{"compound": "CaZnOS", "space_group": "P63mc", "system": "(21-30) surface", "method": "r2SCAN", "specific surface energy [J m-2]": 0.79}
{"compound": "CuSbTe", "space_group": "Pbcn, #60", "method": "r2SCAN", "volume per atom [Å³/atom]": 28.4}
{"compound": "NaAlTe2", "space_group": "I4/mcm", "method": "HSE06 with spin-orbit coupling", "minimum direct gap minus fundamental gap from HSE06 with spin-orbit coupling [eV]": 0.11, "HSE06 band gap reduction due to spin-orbit coupling [eV]": 0.11}
{"compound": "Cu2ZnGeTeS3", "space_group": "Cm", "method": "r2SCAN", "compression modulus [GPa]": 73}
{"compound": "Mn6FeGaN2 (manganese iron gallium nitride)", "space_group": "Fm-3m, #225", "method": "r²SCAN+DMFT at 600 K with a fixed double counting, paramagnetic", "paramagnetic DMFT band gap [eV]": 0.0, "largest instantaneous local magnetic moment along one axis from DMFT [μB]": 3.06, "maximum persistent local magnetic moment along one axis in the paramagnetic state (DMFT) [μB]": 2.60}
{"compound": "monoclinic LiYO2", "space_group": "P2_1/c, #14", "method": "HSE06", "magnetization M [Bohr magnetons per atom]": 0.00}
{"compound": "ZnCrF5 (zinc chromium fluoride)", "space_group": "C2/c, #15", "method": "G0W0 from HSE06", "minimum direct quasiparticle gap within a single spin channel (G_0W_0, HSE06 starting point) [eV]": 7.14, "CBM spin splitting ΔE_CBM (G₀W₀/HSE06) [eV]": 1.15, "HSE06+G0W0 band gap [eV]": 7.14, "splitting between majority- and minority-spin valence band edges in HSE06-based G0W0 [eV]": 2.20}
{"compound": "Ag2CdGeSe4", "space_group": "Pc, #7", "method": "HSE06", "formation enthalpy [eV/atom]": -0.42}
{"compound": "lanthanum magnesium titanate", "space_group": "P2_1/c, #14", "system": "non-spin-polarized", "method": "r2SCAN", "shear elastic modulus [GPa]": 90.9, "Young's modulus E [GPa]": 229}
{"compound": "intermetallic Ba6Pd3Au", "space_group": "P2_1/m, #11", "method": "r2SCAN", "mass per unit volume [g/cm^3]": 5.76, "decomposition energy ΔE_d (compound minus competing phases) [meV atom⁻¹]": 28, "cohesive energy E_c [eV/atom]": 3.32, "DOS(E_F) [per eV per atom]": 0.64}
{"compound": "CaFeO3", "space_group": "Pnma", "system": "(100) surface", "method": "r2SCAN", "specific surface energy [J m-2]": 1.03}
{"compound": "intermetallic MnFe4Ga(1 -2 2) surface", "space_group": "P-1, #2", "method": "r2SCAN", "specific surface energy [J m-2]": 2.03}
{"compound": "InAlSb2", "space_group": "P-4m2", "method": "G0W0 with spin-orbit coupling", "calculated bandgap [eV]": 1.17}
{"compound": "CaCu2S2 (calcium copper sulfide)", "space_group": "P-3m1, #164", "method": "r2SCAN", "calculated bandgap [eV]": 1.62}
{"compound": "CaB2C6", "space_group": "P6/mmm, #191", "method": "r²SCAN+rVV10", "volume per atom [Å³/atom]": 11.4}
{"compound": "Ti6Si2B", "space_group": "P-62m, #189", "method": "r2SCAN", "mass per unit volume [g/cm^3]": 4.48, "decomposition energy ΔE_d (compound minus competing phases) [meV atom⁻¹]": -20, "cohesive energy E_c [eV/atom]": 5.54, "DOS(E_F) [per eV per atom]": 0.52}